AM05 gives the neutral Ru_i defect in eta-Zr4Ru2N (28-atom host supercell, chemical potentials taken from the elemental phases) (remark: doubtful: it includes the strain energy of another functional's geometry) a defect formation enthalpy ΔHf of 4.4 eV. GGA-PBEsol predicts that the neutral Se_Mn defect in rhombohedral Mn2SSe in R-3m (28-atom host supercell, chemical potentials taken from the elemental phases) (remark: doubtful) has a defect formation enthalpy ΔHf of 1.2 eV. MACE-MPA-0 (machine-learned potential) predicts that a neutral Bi-on-Te antisite (next to 3 Bi and 3 Sb) in a sheet of BiSbTe3 (20-atom cell, from the pure elements) has a defect formation enthalpy ΔHf of 1.0 eV. GGA-PBE gives the neutral Mg_Zn defect in trigonal ZnMgSeTe in P3m1 (36-atom host supercell, chemical potentials taken from the elemental phases) a defect formation enthalpy ΔHf of -1.2 eV. MACE-MPA-0 (machine-learned potential) gives a neutral vanadium antisite on the arsenic site in trigonal V3As2Se3 in P31m (24-atom host supercell, chemical potentials taken from the elemental phases) a defect formation enthalpy ΔHf of -0.9 eV. SevenNet-0 (machine-learned potential) gives a neutral Ga vacancy in GaBP2 in R3m (under +1% of biaxial strain in the (0001) plane ({111} on the underlying cubic axes), 28-atom cell, from the pure elements) a defect formation enthalpy ΔHf of 1.1 eV. GGA-PBE predicts that a neutral Al-on-Ru antisite in NbRu2Al in Fm-3m (32-atom cell, from the pure elements) has a defect formation enthalpy ΔHf of 1.4 eV. GGA-PBEsol gives a neutral Zn-on-Ge antisite in ZnGeP2 in P-4m2 (32-atom cell, from the pure elements) a defect formation enthalpy ΔHf of 0.7 eV. PBEsol+D3 predicts that the neutral v_Al defect (site 2 of 2) in monoclinic indium gallium aluminum nitride (InGa3Al2N6) in Cm (36-atom host supercell, chemical potentials taken from the elemental phases) (remark: doubtful: it includes the strain energy of another functional's geometry) has a defect formation enthalpy ΔHf of 9.7 eV. DFT-LDA predicts that the neutral As_P defect (next to 3 Al and 1 Ga) in monoclinic Ga2AlPAs2 in Pm (24-atom host supercell, chemical potentials taken from the elemental phases) (remark: doubtful: it includes the strain energy of another functional's geometry) has a defect formation enthalpy ΔHf of 0.2 eV. MS2 gives the neutral Si_Nb defect in trigonal NbSi2C3 in P3m1 (24-atom host supercell, chemical potentials taken from the elemental phases) (remark: doubtful: it includes the strain energy of another functional's geometry) a defect formation enthalpy ΔHf of -0.6 eV. GGA-PBEsol predicts that the neutral Ge_W defect (next to 2 Ge and 8 Si) in monoclinic NbW2GeSi5 in Cm (27-atom host supercell, chemical potentials taken from the elemental phases) has a defect formation enthalpy ΔHf of 4.2 eV. PET-MAD-S 1.6+D3(BJ) (machine-learned potential) predicts that the neutral Se_Te defect (site 2 of 5) in triclinic Bi3SbSeTe5 in P1 (30-atom host supercell, chemical potentials taken from the elemental phases) has a defect formation enthalpy ΔHf of -0.3 eV. SevenNet-0 (machine-learned potential) gives the neutral v_Te defect in tetragonal potassium lithium telluride (KLiTe) in P4/nmm (24-atom supercell at -1% equibiaxial strain parallel to (001), pure elements as reservoirs) a defect formation enthalpy ΔHf of 2.2 eV. In experiments on Ti (P63/mmc), the vacancy formation energy is 1.27 eV. GGA-PBE predicts that the neutral v_Ti defect in alpha-Ti in P63/mmc (36-atom supercell at +2.4% equibiaxial strain parallel to (0001), pure elements as reservoirs) has a defect formation enthalpy ΔHf of 2.1 eV. r2SCAN meta-GGA gives the neutral H_i defect in triclinic indium aluminum gallium oxide (InAlGa2O6) in P1 (30-atom host supercell, chemical potentials taken from the elemental phases) a defect formation enthalpy ΔHf of 1.4 eV. MACE-MPA-0 (machine-learned potential) predicts that the neutral v_Ag defect (next to 6 Ag and 3 Se) in monoclinic potassium silver selenide (KAg3Se2) in C2/m (36-atom host supercell, chemical potentials taken from the elemental phases) has a defect formation enthalpy ΔHf of 0.3 eV. r2SCAN+D3(BJ) predicts that a neutral Nb vacancy in NbSnS4 in P3m1 (24-atom cell, from the pure elements) has a defect formation enthalpy ΔHf of 4.8 eV. GGA-PBEsol gives the neutral v_F defect in rock-salt CsF in Fm-3m (32-atom host supercell, F-rich regime) a defect formation enthalpy ΔHf of 6.0 eV. GGA-PBEsol gives the neutral v_O defect (next to 3 Mg and 1 Ti) in monoclinic magnesium zirconium titanium oxide (Mg4ZrTiO8) in C2/m (28-atom host supercell, chemical potentials taken from the elemental phases) a defect formation enthalpy ΔHf of 6.3 eV. BLYP predicts that the neutral Nb_Al defect (site 2 of 5) in orthorhombic Ti-Nb-Al compound Ti2NbAl5 in Pmm2 (32-atom host supercell, chemical potentials taken from the elemental phases) (remark: doubtful: it includes the strain energy of another functional's geometry) has a defect formation enthalpy ΔHf of 1.1 eV. PET-OMat-S+D3(BJ) (machine-learned potential) predicts that a neutral S interstitial in W4SSe7 in P3m1 (36-atom cell, from the pure elements) has a defect formation enthalpy ΔHf of 1.6 eV. PET-OMat-S (machine-learned potential) predicts that the neutral N_C defect in orthorhombic Nb2CN in Imm2 (32-atom host supercell, chemical potentials taken from the elemental phases) has a defect formation enthalpy ΔHf of -2.0 eV. GGA-PBEsol gives the neutral Al_Ga defect in orthorhombic Ga-Al compound Ga2Al3 in Immm (35-atom host supercell, Al-rich regime) a defect formation enthalpy ΔHf of 0.0 eV.